non-crystalline InGaZnO4 formed by cooling at 3 kelvin per picosecond, Zn atom (bonded to 4 O and 1 H; to 4 O without the defect; 1.97 Å from the defect) at interstitial H (charge -1; as H on metal; nearest metals Zn at 1.8 Å, Zn at 2.0 Å, Ga at 2.0 Å, Ga at 2.8 Å and Zn at 3.1 Å)
functional: r2SCAN
remark: such values missed their lab check; a learned potential made the glass; usually not the lowest form at this charge; the sign means little, as η is near 1
C_Q(⁶⁷Zn): 20.3 MHz
asymmetry parameter η of the electric field gradient tensor: 0.96

polar orthorhombic (Pca21) ZrO2 with Ba on 3.12% of the cation sites and compensating vacancies on 1.56% of the O sites, Zr31BaO63 SQS (one configuration), (001) film strained biaxially by +3%, collective polarization reversal with role reversal of polar and spacer layers
functional: r2SCAN+rVV10
volume per cation site (TS): 35.85 Å³
calculated band gap (at the transition state): 3.99 eV

(-111)-oriented monoclinic HfO2 after surface hydroxylation (2.3 × 10¹⁴ terminal and 2.3 × 10¹⁴ bridging OH groups/cm²), surface Hf atom (bonded to 6 O, and to N of the adsorbate; 1.6 Å below the adsorbate-free surface's top heavy atom) beside intact adsorbed (3-aminopropyl)triethoxysilane, surface coverage 0.76 nm⁻²
functional: r2SCAN on r2SCAN+rVV10 geometries
remark: partly dissociated, with a bond stretched by over 18%; a bond of the surface opens
Q_Bader of Hf (ground state): 2.66 e
Bader charge on core-ionised Hf, counting the hole's positive charge: 2.79 e

gaseous Ni(CO)3(SMe2), name: tricarbonyl(dimethyl sulfide)nickel
functional: B2GP-PLYP-D3(BJ)//ωB97X-D3(BJ)
remark: not checked against measurements; spin-contaminated
vertical detachment energy of the anion (weakly bound fragments): 1.14 eV

Ca/Zr co-substituted wurtzite AlN with cation-site fractions of 16.7% Ca and 16.7% Zr, (0001) film, 0% biaxial strain, one Al32Ca8Zr8N48 SQS, single-domain
functional: LDA
remark: not checked against measurements
stiffness matrix element C11: 266 GPa
stiffness matrix element C12: 138 GPa
stiffness matrix element C13: 123 GPa
stiffness matrix element C33: 207 GPa
stiffness matrix element C44: 78 GPa

HfO2:Zr in the polar orthorhombic phase at 50% cation substitution, the dopants filling adjacent (100) cation planes in turn, unclamped Hf16Zr16O64 supercell, homogeneous polarization inversion that interconverts the polar and nonpolar layers
functional: r2SCAN
remark: the same calculation in r2SCAN+rVV10 missed its lab check; another path to the same state is lower; real films switch at far lower fields
intrinsic coercive field for forward switching, from the steepest slope of the energy path: 13.9 MV/cm
intrinsic switching field from the maximum slope of the energy path, backward: 13.9 MV/cm

the gas-phase reaction RuCp2 + SiF(OSiH3)3 → RuCpF + Si(OSiH3)3(cyclo[CHCHCHCHCH]), second reactant: a molecular model of a fluoride; surface modeled: silica
functional: PW6B95-D3(BJ)//ωB97X-D3(BJ)
remark: not checked against measurements
reaction enthalpy ΔHr (298 K): 376.6 kJ/mol

isolated neutral Co–Mo atom pair, ΔE = E_pair − ΣE_atom, lowest electronic state identified
functional: scalar-relativistic CCSD(T)
remark: not checked against measurements
two-body interaction energy at 0.7 Å separation: 534.1 eV
two-body interaction energy at 0.8 Å separation: 296.6 eV
two-body interaction energy at 0.9 Å separation: 171.4 eV
two-body interaction energy at 1 Å separation: 101.1 eV
two-body interaction energy at 1.1 Å separation: 59.66 eV
two-body interaction energy at 1.2 Å separation: 34.63 eV

isolated Rh adatom at an Ge-alloyed B-type step edge on Rh(111) (Ge in alternate edge sites)
functional: RPBE
remark: the same calculation in r2SCAN+rVV10 missed its lab check on barriers; the adatom is metastable, as it's lower once it enters or rearranges the surface; the added element's arrangement is assumed
upper-terrace surface diffusion activation energy, hop mechanism: 0.172 eV
Ed for hopping along the lower side of the step edge: 0.692 eV
Ea for step descent by hopping (initial state at the upper step edge): 0.445 eV
ΔEES for the hopping mechanism, ETS(descent) − ETS(terrace): 0.086 eV
exchange barrier for interlayer transport down the step, measured from the upper-edge site: 0.084 eV
ES barrier for descent by exchange, E_saddle(step) − E_saddle(terrace): -0.276 eV

Cu(111) (clean surface), (diisopropylamino)silane adsorbed on a full inhibitor layer of aniline (bound by aniline → C6H6N* + ½ H2; 5.4 per nm²), 1.48 nm² supercell
functional: r2SCAN+rVV10
remark: not checked against measurements
molecular ΔE_ads (negative for binding): -0.42 eV

the reaction Ir(CH2CHCH2)2* → Ir(CH2CHCH2)* + CH2CHCH2* on Al/Ir-terminated IrAl(110)
functional: harmonic transition-state theory on rev-vdW-DF2
remark: this method missed its lab check on barriers; a bond is so stretched that an adsorbate may be little more than its pieces; no saddle, and the path may rise further
log10(kf/s⁻¹) at 200 °C: 8.4
log10(kf/s⁻¹) at 300 °C: 9.2
log10(kf/s⁻¹) at 400 °C: 9.7

2H-tungsten diselenide (P63/mmc), Ta interstitial (Ta_i)
functional: r2SCAN+rVV10
remark: the spin is unsure; a lower state may be missing
number of unpaired electrons (q = +3): 2
number of unpaired electrons (q = +2): 3
number of unpaired electrons (q = 0): 1
number of unpaired electrons (q = -2): 1
μ_Ta in the PAW sphere at defect charge state q = +3: 1.26 μB
μ_Ta in the PAW sphere at defect charge state q = +2: 1.73 μB

amorphous Al2O3 surface bearing 7.2 OH groups per nm², iodoethane adsorbed, 1.11 nm² supercell
functional: transition-state theory on optB88-vdW//r2SCAN+rVV10
remark: not checked against measurements; one patch of a glass that a learned potential made; the slab has a lower form
Arrhenius activation energy of molecular desorption at 250 °C: 0.65 eV
common logarithm of k_des in s⁻¹ for the molecularly adsorbed species leaving intact at 150 °C: 8.7
common logarithm of k_des in s⁻¹ for the molecularly adsorbed species leaving intact at 250 °C: 10.2
common logarithm of k_des in s⁻¹ for the molecularly adsorbed species leaving intact at 350 °C: 11.2
common logarithm of k_des in s⁻¹ for the molecularly adsorbed species leaving intact at 450 °C: 11.9

pristine (100) surface of TiN, inhibitor layer of pivalic acid (bound by tBuCOOH → C5H9O2* + ½ H2), 1.78 nm² supercell
functional: optB88-vdW//r2SCAN+rVV10
remark: r2SCAN+rVV10 missed its lab check on layers' densities and losses; its electronic state is in doubt
saturation packing density, limited by available sites or by a loss of over 2.0 eV in energy gain relative to the first molecule: 3.9 molecules per nm²

HF2⁻-mediated Ti–O bond breaking with NH4⁺ participation in the TiO2 model compound Ti(OH)3-OTi(OH)3 in water, reactants plus 3 explicit H2O, preformed etchant complex conc. 1 M, incoming group attaches to the metal first
functional: ωB97M-V/SMD//B3LYP-D4
remark: this method missed its lab check; includes the metal's uptake of water; the metal may hold too few waters; forms with a further bridge, which can be much lower, were left out
ΔG of the reactant complex vs. separated reactants (25 °C): 19.3 kJ/mol
Gibbs free energy of the first transition state (Ti-F bond formation) relative to the separated reactants at 25 °C: 28.0 kJ/mol
ΔG(INT1) at 25 °C relative to separated reactants (scissile bond intact, incoming non-water ligand coordinated to the metal): -17.6 kJ/mol
Gibbs energy at 25 °C of the second transition state, where the titanium–fluorine bond forms, referenced to infinitely separated reactants: -8.6 kJ/mol
ΔG(IM2) relative to isolated reactants (bond unbroken, new metal-bound group other than H₂O, T = 25 °C): -55.5 kJ/mol
TS3 free energy vs. free reactants (Ti-O bond rupture, 25 °C): -2.3 kJ/mol

a bilayer of α-In2Se3-type In2S3 (fourfold side up) on α-In2Se3-type In2S3 (fourfold side down) midway between AbBcA BaCcB and AbBcA CbAaC stacking, sites lettered from the bottom, anions in capitals, doped by two symmetric gates, carriers at 300 K, atoms held fixed
functional: rev-vdW-DF2
remark: not checked against measurements
electronic free energy relative to AbBcA BaCcB stacking with 3×10¹³ holes per cm²: 22.17 meV per unit cell
electronic free energy relative to AbBcA BaCcB stacking with 1×10¹³ holes per cm²: 22.37 meV per unit cell
electronic free energy relative to AbBcA BaCcB stacking with 0.3×10¹³ holes per cm²: 22.36 meV per unit cell
electronic free energy relative to AbBcA BaCcB stacking with no carriers: 22.35 meV per unit cell
electronic free energy relative to AbBcA BaCcB stacking with 0.3×10¹³ electrons per cm²: 22.36 meV per unit cell
electronic free energy relative to AbBcA BaCcB stacking with 1×10¹³ electrons per cm²: 22.36 meV per unit cell

amorphous Ga2O3, Ga atom (bonded to 5 O; to 4 O without the defect; 3.20 Å from the defect) at an O vacancy holding one H (charge +1; as H on metal; the missing O was bonded to 3 Ga; nearest metals Ga at 1.7 Å, Ga at 1.9 Å, Ga at 2.1 Å, Ga at 3.3 Å and Ga at 3.4 Å)
functional: HSE06 on r2SCAN geometries
remark: such values missed their lab check; a learned potential made the glass
⁷¹Ga C_Q: -6.3 MHz

polar orthorhombic (space group No. 29) HfO2 co-substituted with Y (6.25% of cation sites) and Si (3.12% of cation sites) plus compensating O-site vacancies (1.56% of O sites), zero stress, single Hf29Y2SiO63 SQS, single domain, axis 1 ∥ long axis, axis 3 ∥ P (fluorite reference)
functional: HSE06
remark: not checked against measurements
piezoelectric coefficient d33: -1.0 pm/V
piezoelectric coefficient d31: -2.7 pm/V
piezoelectric coefficient d32: -1.4 pm/V
piezoelectric coefficient d15: -1.0 pm/V
piezoelectric coefficient d24: 7.2 pm/V
d33,f (clamped film, along c): -2.16 pm/V

bare C54-TiSi2(001), C atom (bonded to 2 H, C and Al, and to Ti of the surface) of intact adsorbed AlEt3, coverage 0.64 per nm²
functional: r2SCAN on r2SCAN+rVV10 geometries
remark: the thin slab distorts; the surface is metastable, as it has a lower form
Q_Bader of C (ground state): -0.71 e
Bader charge on core-ionised C, counting the hole's positive charge: -1.35 e
core-hole-induced increase in the adsorbate's Bader electron count (overestimates CT): 0.44

the gas-phase dissociation Si(NMe2)2(OMe) → Si(NMe2)(OMe) + NMe2
functional: r2SCAN-D4//ωB97X-D3(BJ)
remark: not checked against measurements
BDE at 0 K: 1.91 eV

bare W(100), one impact of a neutral 15 eV He atom, incident along the normal, on a line that passes 1.21 Å from W at the top and 1.58 Å from W at the top, slab at 0 K, depths below the host's highest atom, negative above it
functional: r2SCAN molecular dynamics
remark: one trajectory, not a mean
distance from the projectile to the nearest atom at 0.5 fs: 3.49 Å
distance from the projectile to the nearest atom at 2.9 fs: 2.89 Å
distance from the projectile to the nearest atom at 5.4 fs: 2.31 Å
distance from the projectile to the nearest atom at 7.8 fs: 1.79 Å
distance from the projectile to the nearest atom at 10.5 fs: 1.40 Å
distance from the projectile to the nearest atom at 14 fs: 1.36 Å

Cl⁻ + Mg(SiH3) dissociation channel of isolated Mg(SiH3)Cl⁻
functional: ωB97M-V//ωB97X-D3(BJ)
remark: not checked against measurements
dissociation energy (T = 0 K): 2.06 eV

the gas-phase oxidative addition MoCp(CO)(NO) + CH4 → MoH(CH3)Cp(CO)(NO)
functional: r2SCAN-D4//ωB97X-D3(BJ) (ωB97X-V for some structures)
remark: the same calculation in ωB97M-V missed its lab check on activation energies
enthalpy of the singlet transition state for step 2 of 2 relative to the separated reactants at 298 K: -17.4 kJ/mol

isolated neutral Se–Te atom pair, ΔE = E_pair − ΣE_atom, lowest electronic state identified
functional: scalar-relativistic r2SCAN
remark: not checked against measurements
two-body interaction energy at 0.3 Å separation: 10459.2 eV
two-body interaction energy at 0.35 Å separation: 7108.3 eV
two-body interaction energy at 0.4 Å separation: 4995.2 eV
two-body interaction energy at 0.45 Å separation: 3516.3 eV
two-body interaction energy at 0.5 Å separation: 2550.8 eV
two-body interaction energy at 0.6 Å separation: 1449.6 eV

body-centered cubic tantalum metal, Mg-vacancy complex (V_Ta–Mg_Ta), in the most stable geometry along its diffusion pathway
functional: RPBE
remark: a rival form or path lies close; the same calculation in PBEsol missed its lab check
lowest principal value of the force dipole tensor (positive when it dilates the crystal): -8.3 eV
intermediate principal elastic dipole component (sign convention: positive = expansive): -6.5 eV
elastic dipole tensor, max. principal value (> 0 for expansion): -6.5 eV

HfCp(NMe2)3 adsorbed on hydroxylated bixbyite Y2O3(111), with 3.1 bridging OH per nm², 0.52 intact molecules per nm²
functional: RPBE-D3//r2SCAN+rVV10
remark: not checked against measurements; a bond of the surface opens
adsorption energy (negative if bound): -0.99 eV

(111) surface of silicon with one H atop every top-layer Si atom, etch step (*Si)SiCl3 + Cl2(g) → *SiCl + SiCl4(g) (Cl2 breaking the last Si-Si back bond), 1.15 nm² surface cell
functional: transition-state theory on RPBE//r2SCAN+rVV10
remark: r2SCAN+rVV10 missed its lab check on barriers; a lower path may exist
log10 r (r in s⁻¹ per free site) from the gas phase at 1 Torr, 25 °C: -21.4
log10 r (r in s⁻¹ per free site) from the gas phase at 1 Torr, 250 °C: -11.2
log10 r (r in s⁻¹ per free site) from the gas phase at 1 Torr, 600 °C: -5.7

a-SiO2, reaction Si-O + H2O → Si-OH + H-O of one molecule with one Si-O bond, for one 1.65 Å Si–O bond selected for low product energy, attacked Si coordinated by 4 O, leaving O by 2 Si, Si–O–Si angle 157°
functional: r2SCAN on r2SCAN+rVV10 geometries
remark: not checked against measurements; a learned potential made the glass
energy of the pre-reaction complex relative to the gas-phase molecule and the bare glass: 0.12 eV

anion-substituted WZ Al0.75Sc0.25N ([P] = 2.08% of anions), fully relaxed, single Al36Sc12PN47 SQS
functional: HSE06
remark: not checked against measurements
a-axis lattice parameter: 3.241 Å
unit-cell dimension along the c axis: 5.002 Å

lone Ti atom on a substrate-free pristine 1H-MoTe2 single layer
functional: rev-vdW-DF2 on r2SCAN+rVV10 geometries
remark: not checked against measurements; a trap on the path costs more to leave; assumes that the spin changes freely
cross-layer diffusion barrier starting at the landing site: 0.37 eV

tetragonal (P42/nmc) ZrO2 with Al on 6.25% of the cation sites and compensating vacancies on 1.56% of the O sites, clamped to the polar phase's (111) plane at -1% biaxial strain, in its own lowest orientation, one quasi-random Zr30Al2O63 cell
functional: LDA
remark: not checked against measurements
orientationally averaged ε∞: 5.42

CH3F on clean anatase TiO2(101), 0.86 intact molecules per nm²
functional: rev-vdW-DF2//r2SCAN+rVV10
remark: not checked against measurements
adsorption energy (negative if bound): -0.54 eV